{"compound": "Mo4Cr5", "space_group": "I4/mmm", "method": "DFT-r2SCAN", "n(Mo 4d) per atom summed over filled states": 5.2, "Mo 4d-band center vs. E_F (occupied states) [eV]": -2.85, "n(Cr 3d) per atom summed over filled states": 5.0, "Cr 3d-band center vs. E_F (occupied states) [eV]": -2.37}
{"compound": "Ba2ZrVO6", "space_group": "I4/mmm", "method": "r2SCAN+U shifted to the HSE06 gap", "n_o(589 nm)": 2.21, "refractive index along the c axis at 589 nm": 2.31}